When neutral fluorine at an interstitial site (F_i) in ordered Mg0.8Cd0.2O in R-3m, no. 166 (40-atom host supercell) is calculated with PBE, the maximum host-atom displacement is 1.841 Å.
When Sb2STe2(010) surface in C2/m, no. 12 (slab thickness = 4.1 Å) is calculated with revPBE+D3(BJ) (remark: doubtful: it includes the strain energy of another functional's geometry), the surface energy γ is 0.40 J m-2.
We ran r2SCAN on the (100) surface of Ga2Al3P2As3 in Imm2 (8.0 Å film) (remark: doubtful: it includes the strain energy of another functional's geometry) and found that its surface energy γ is 0.86 J m-2.
When Ge substituting for Sb (next to 1 B and 3 Ga) in GaBSb2 in R3m (12.5% Ge) is calculated with PBE (remark: doubtful), the DOS within ~0.4 eV of EF is 0.128 states/eV per atom.
We ran PBE on NbWMoVO8 in Pmmm, no. 47 (remark: doubtful: it includes the strain energy of another functional's geometry) and found that its ΔH_mix relative to VW2NbO8 (Pmmm) and VMo2NbO8 (Pmmm) is 1.493 meV atom⁻¹.
We ran PBEsol on delafossite ScCuO2(10-10) surface in R-3m, no. 166 (slab thickness = 3.7 Å) and found that its E_vac − EF is 4.52 eV.
We ran PBEsol on Na3OBr in Pm-3m and found that its orientationally averaged effective hole mass (harmonic average) is 1.341 m_e and its maximum zone-centre vibrational frequency of the computational cell is 372.7 1/cm.
We ran PBE on AlBi2TiO6(11-20) surface in R-3, no. 148 (slab thickness = 5.5 Å) (remark: doubtful: it includes the strain energy of another functional's geometry) and found that its surface energy γ is 0.45 J m-2.
We ran PBEsol on CdZn3O4 in Cm (remark: doubtful: the gap is so narrow that the bands may be inverted) and found that its orientationally averaged effective hole mass (harmonic average) is 0.193 m_e.
When ordered Si0.5Ge0.5 in Imm2, no. 44 is calculated with HSE06@PBE, the calculated minimum direct band gap is 1.690 eV.
When a neutral bismuth antisite on the tellurium site (Bi_Te) (next to 3 Bi) in a sheet of Bi4Sb2Te9 (30-atom host supercell) is calculated with LDA (remark: doubtful), the E_vac − EF is 5.41 eV.
We ran r2SCAN+D3(BJ) on a neutral silicon vacancy defect (Vac_Si) (site 2 of 2) in ZrHfSi2O8 in I-4m2, no. 119 (36 atoms per supercell, pure elements as reference) (remark: doubtful: it includes the strain energy of another functional's geometry) and found that its E_form is 16.18 eV.
When an isolated sheet of TaHfS2Te2 in P2/m, no. 10 (N = 2 layers) is calculated with PBE+D3(BJ), the avg. NN distance rNN is 2.600 Å, the thickness between the outermost atoms is 10.34 Å and the mean spacing of neighbouring layers is 6.423 Å.
When ordered Sn0.75Si0.25 in Fmm2, no. 42 is calculated with MACE-MPA-0 (machine-learned potential), the B0 is 41 GPa.
When VGaHg4O8 in F222, no. 22 is calculated with PBE, the calculated widest DOS gap near the Fermi level EF is 0.854 eV and the calculated E_LUMO − E_HOMO is 0.854 eV.
We ran r2SCAN+rVV10 on C2Si(11-20) surface in P3m1, no. 156 (slab thickness = 7.3 Å) and found that its E_vac − EF is 4.90 eV.
When Mn3Ge(0001) surface in P63/mmc, no. 194 (slab thickness = 8.3 Å) is calculated with PBE, the calculated E_gap is 0.00 eV. Measurements on bulk Mn3Ge (phase not stated) find a band gap of 0 eV (a metal, no gap).
When rock salt NbC(001) surface (slab thickness = 13.3 Å) is calculated with PBE (remark: doubtful: it includes the strain energy of another functional's geometry), the surface energy γ is 1.23 J m-2. In experiments on NbC (Fm-3m), the mean surface energy is 2.35 J/m².
When PtPdS2 in Pmm2, no. 25 is calculated with PBEsol (remark: doubtful), the shear modulus (VRH average) is 26.40 GPa, the VRH-averaged elastic modulus E is 74.18 GPa, the VRH Poisson's ratio is 0.405, the longitudinal sound velocity vl (polycrystalline) is 4.472 km s⁻¹, the polycrystalline shear wave velocity is 1.786 km s⁻¹ and the θD^el is 228.4 K.
When AlPdTiAs(100) surface in Pmn21, no. 31 (slab thickness = 3.6 Å) is calculated with PBE, the CBM depth below vacuum is 4.20 eV.
We ran PBE on SnBaS2(010) surface in P21/c, no. 14 (slab thickness = 18.0 Å) (remark: doubtful: it includes the strain energy of another functional's geometry) and found that its surface energy γ is 0.17 J m-2.
When an isolated sheet of bismoclite (BiOCl) (N = 2 layers) is calculated with PBE+D3(BJ), the cleaving energy is 0.44 J m-2.
We ran PET-OMat-S (machine-learned potential) on ordered Sn0.25Si0.75(11-20) surface in P3m1, no. 156 (slab thickness 10.0 Å, H-passivated) and found that its E_surf with the bulk solid and H2 molecules as reference states is 0.018 J m-2.
We ran PBE on YRbF4 in R-3m, no. 166 and found that its calculated widest DOS gap near the Fermi level EF is 7.233 eV and its calculated E_LUMO − E_HOMO is 7.233 eV.